Calculated properties

With r2SCAN, we obtain for Y6CO2N3 [#12] a bulk modulus of 159 GPa.
Calculations on CoFe(PO4)2 [#11] with r²SCAN+U yield a bulk modulus of 62 GPa.
Calculations on calcium zinc zirconium nitride (CaZnZr2N4) [#63] with r2SCAN yield a bulk modulus of 164 GPa.
Calculations on K2LiBP2O8 [#14] with r2SCAN yield a bulk modulus of 55 GPa.